With DFT (PBE), we obtain for Cd3Hg3S3Te2Se in P31m a computed energy separation between the highest filled and lowest empty states of 0.000 eV and a computed maximum gap around the Fermi energy of 0.218 eV.
With DFT (PBEsol), we obtain for ordered HgS₀.₅Te₀.₂₅Se₀.₂₅ in Pm, #6 an enthalpy of formation of -0.1 eV atom⁻¹.
With RPBE, we obtain for a fluorite-type CoSi₂(111) slab (thickness t = 18.4 Å) an electron work function of 5.0 eV. As measured, CoSi2 (Fm-3m) has a work function of 4.55 eV (polycrystal).
Calculations on Ag4Cu3Al in Pmm2 with r2SCAN+D4 yield a DOS within ~0.4 eV of EF of 0.275 states/eV per atom.
Calculations on Nb substituting for Ta in TaWS3Se in P3m1 (25% Nb) with PBE+D3(BJ) yield an a-axis length of 3.255 Å, a unit cell dimension c of 12.24 Å, an average distance from the impurity site to the 6 nearest atoms of 2.512 Å and a ΔV_atom/V_atom of -0.044 %.
With rev-vdW-DF2, we obtain for a HfTaNbC₃(010) slab in Imm2, #44 (thickness t = 6.7 Å) a DOS within ~0.2 eV of EF of 0.218 states/eV per atom.
Calculations on a ScZr₃Si₄(100) slab in Imm2, #44 (thickness t = 7.6 Å) with DFT-LDA (remark: doubtful: it includes the strain energy of another functional's geometry) yield an E_surf of 2.6 J/m2.
With optB88-vdW, we obtain for the neutral Ga vacancy in CuAu-ordered Ga₀.₅Al₀.₅N (32 atoms per supercell, pure elements as reference) (remark: doubtful: it includes the strain energy of another functional's geometry) an E_form of 7.0 eV.
With DFT (PBEsol), we obtain for AgAuRe₂O₈ in I4̄, #82 (remark: doubtful) a hole effective mass mh* harmonically averaged over directions of 2.058 m_0.
With DFT (PBE), we obtain for an ultrathin sheet of ZrTe₂ in P3̄m1, #164 (5 ML) a DOS within ~0.2 eV of EF of 0.327 states/eV per atom.
With DFT (PBE), we obtain for an AgCrTe₂(112̄0) slab in R3m, #160 (thickness t = 8.2 Å) an E_surf of 0.3 J/m2.
Calculations on a Bi substitutional on Cd in Pb₂CdS₂Se in P3m1, #156 (on 1 of 4 sublattice sites) with DFT (PBE) (remark: doubtful) yield a substitution energy E_sub of 0.8 eV.
With DFT (r2SCAN), we obtain for the neutral Rh vacancy in HfRh₃ in Pm3̄m, #221 (32-atom supercell) a DOS within ~0.4 eV of EF of 0.892 states/eV per atom.
With DFT (r2SCAN), we obtain for spinel CdCr₂Se₄ a maximum spin magnetic moment on a single atom of 3.167 μB.
With DFT (r2SCAN), we obtain for a TiMoN₂O₂(001) slab in C2/m, #12 (thickness t = 18.9 Å) (remark: doubtful: it includes the strain energy of another functional's geometry) an E_surf of 0.7 J/m2.
Calculations on a Na substitutional on Hf in HfNb₂CN₂ in P3̄m1, #164 (on 1 of 4 sublattice sites) with DFT (PBE) yield a DOS within ~0.4 eV of EF of 0.277 states/eV per atom.
With DFT (PBEsol), we obtain for the (010) surface of TiGeSi in Fdd2 (6.5 Å film) an electron work function of 4.0 eV.
Calculations on a CuPt-type In₀.₅Al₀.₅P(112̄0) slab (thickness t = 6.1 Å) with DFT (r2SCAN) (remark: doubtful: it includes the strain energy of another functional's geometry) yield an E_surf of 0.9 J/m2.
Calculations on the (010) surface of TiMoCu2 in Pmn21 (9.6 Å film) with DFT-LDA yield a DOS within ~0.2 eV of EF of 0.889 states/eV per atom.
Calculations on a neutral Ge-on-Si antisite defect (4-fold site) in ordered Si₂.₅Ge₀.₅C₂ in I4̄, #82 (40-atom supercell) with DFT (PBE) yield an average outward breathing displacement of the defect's nearest neighbours of 0.083 Å and a largest host-atom relaxation distance of 0.083 Å.
Calculations on Li₃PS₂Se₂ in Fmm2, #42 with PET-OMAD-S (machine-learned potential) yield a lowest optical phonon frequency at Γ (imaginary shown as negative) of 61.99 cm⁻¹.
Calculations on LuOF in R3̄m, #166 with DFT (r2SCAN) yield a mean atomic volume of 12 Å³/atom.
With PET-OMAD-S (machine-learned potential), we obtain for the neutral Zr vacancy in Zr₂TaC in P6₃/mmc, #194 (32 atoms per supercell, pure elements as reference) an E_form of 4.9 eV.
With PBE+D3(BJ), we obtain for ordered BeI₀.₅Br₁.₅ in Cm, #8 a mean electronic dielectric constant ε∞ of 3.266 and a long-wavelength refractive index n∞ averaged over polarisation directions of 1.807.
With DFT-LDA, we obtain for the (11-20) surface of SiGe in R-3m (6.0 Å film, hydrogen-capped) a computed lowest direct band-gap energy E_dir of 1.391 eV.
Calculations on ordered AlAs₀.₈Sb₀.₂ in R3m, #160 with PET-OMAD-S (machine-learned potential) yield a lowest optical phonon frequency at Γ (imaginary shown as negative) of 41.85 cm⁻¹.
Calculations on a CdSnPAs(112̄0) slab in R3m, #160 (thickness t = 8.5 Å) with DFT (PBE) (remark: doubtful: it includes the strain energy of another functional's geometry) yield an E_surf of 0.3 J/m2.
With DFT (r2SCAN), we obtain for a neutral Si vacancy (site 2 of 2) in Si6Sn3GeC2 in P3 (36-atom cell) a computed energy separation between the highest filled and lowest empty states of 0.000 eV.
Calculations on a zinc-blende BN(110) slab (thickness t = 5.1 Å) with DFT (PBEsol) (remark: doubtful: it includes the strain energy of another functional's geometry) yield an E_surf of 3.0 J/m2.
With DFT (PBEsol), we obtain for CeCu2Ge2 in I4/mmm a mean atomic volume of 17 Å³/atom.
With DFT (PBE), we obtain for the neutral Cu vacancy in fluorite-type Al₂Cu in Fm3̄m, #225 (48-atom supercell) a DOS within ~0.4 eV of EF of 0.313 states/eV per atom.
With DFT-LDA, we obtain for a Pb₄SnS₅(100) slab in I4/mmm, #139 (thickness t = 8.5 Å) (remark: doubtful: it includes the strain energy of another functional's geometry) an E_surf of 0.5 J/m2.